InGaO2, sheet | DFT-PBE | lattice constant a 3.280 Å | out-of-plane distance between the outermost atoms 4.242 Å
monoclinic Pt3PdS3Te (space group Pm, no. 6), Pt-site Fe (next to 2 S and 2 Te), 8.33% Fe substitution | DFT-PBEsol | lattice constant a 6.276 Å | b-axis lattice constant 3.545 Å | unit-cell parameter c 7.104 Å | average of the 4 shortest interatomic distances from the doping site 2.413 Å | relative change in volume per atom -1.866 %
hexagonal SnCdCu2 (space group P-6m2, no. 187) | DFT-PBE | lattice constant a 4.202 Å | unit-cell parameter c 5.003 Å | density ρ 7.775 g/cm3 | mean distance to the closest neighbouring atom 2.612 Å | shortest nearest-neighbor distance 2.495 Å
zinc-blende GaN (space group F-43m, no. 216) | DFT-PBEsol | lattice constant a 4.498 Å | density ρ 6.110 g/cm3 | mean distance to the closest neighbouring atom 1.948 Å | shortest nearest-neighbor distance 1.948 Å; vs measured: a = 4.5 Å (cubic), density = 6.095 g/cm³ (zincblende)